First-principles data

Cu4ICl3 (P-43m) by MACE-MPA-0 (machine-learned potential) → volume 22.1 Å³/atom
orthorhombic TaNbMo2P4 (No. 38) by DFT (r2SCAN) → volume 15.1 Å³/atom
VHI (P63/mmc) by DFT (PBE) → volume 23.8 Å³/atom
rhombohedral Sn2CGe (No. 160), +2.25% equibiaxial strain in (0001) by MACE-MPA-0 (machine-learned potential) → volume 22.8 Å³/atom